Computed values

Q: What does rev-vdW-DF2 give for the reaction AlH2(acac)* → AlH(acac)* + H* on Al/Ru-terminated RuAl(110) (acac: acetylacetonate)?
A: The breaking Al-H bond distance at the TS is 2.46 angstrom, the TS imaginary mode frequency with a frozen slab (absolute value) is 399 1/cm, the net adsorbate charge at the transition state from Bader analysis is 0.62 e and the E_ZPE(TS) − E_ZPE(IS) is -0.05 eV.

Q: What does r2SCAN ΔSCF on r2SCAN+rVV10 geometries give for a Cl atom (bonded to Ti of the surface) of reacted SiMeCl3 (split into CH3Cl2Si (on Ti) and Cl (on Ti)) on bare TiN (100) substrate (adsorbed at a surface density of 0.86 × 10¹⁴ per cm²) (remark: its lab check passed, but had no case like this; other products may be lower)?
A: The BE(Cl 2p3/2) relative to the Fermi edge with single-line experimental calibration is 198.08 eV.